Calculated properties

Calculations on aqueous [Ru(C5H8NO4)(OH)(H2O)3]⁺ (octahedral, doublet, ligand bound by 1 amine N and 1 carboxyl O, protonated at carboxyl O; ligand, in any protonation state: L-glutamate) with B3LYP-D4/C-PCM with no outer waters yield a Ru–O coordination distance for the bound carboxyl group of 2.001 Å, a Ru–N_amine bond distance of 2.061 Å, a d(Ru–OH) of 1.935 Å, a shortest Ru–OH2 bond length of 2.112 Å and a longest Ru–O(aqua) distance of 2.162 Å.